DFT results

Q: What does r²SCAN give for GaIrMn₂ (P4/mmm, tetragonal)?
A: The unscreened plasma energy of free electrons is 4.21 eV, the least unscreened plasma energy over polarisations is 3.68 eV, the lowest plasmon is 16.35 eV, the sunlight absorbed by an opaque piece is 43 %, the daylight through a 10 nm film is 22 % and the width of hyperbolic range is 0.00 eV.